Calculated properties

aqueous-phase [Ti(C2H5O7P2)(OH)(H2O)3]−, octahedral, doublet, ligand bound by 2 phosphoryl O, protonated at alcohol O and phosphoryl O; ligand, in any protonation state: 1-hydroxyethane-1,1-diphosphonate by ωB97M-V/SMD//B3LYP-D4 with no outer waters -> intrinsic atomic orbital charge on Ti 1.35 e, intrinsic atomic orbital charge on the 1-hydroxyethane-1,1-diphosphonate ligand -2.24 e, intrinsic atomic orbital charge on the hydroxide ligand -0.45 e, mean intrinsic atomic orbital charge per water ligand 0.11 e, intrinsic atomic orbital charge on the most positive H 0.433 e, spin population on Ti 0.98
aqueous [Ti(C5H7O2)2(H2O)2]²⁺, octahedral, singlet, ligand bound by 4 carbonyl O; ligand, in any protonation state: acetylacetonate by ωB97M-V/SMD//B3LYP-D4 with no outer waters -> intrinsic atomic orbital charge on Ti 1.58 e, mean intrinsic atomic orbital charge per acetylacetonate ligand -0.03 e, mean intrinsic atomic orbital charge per water ligand 0.24 e, intrinsic atomic orbital charge on the most positive H 0.458 e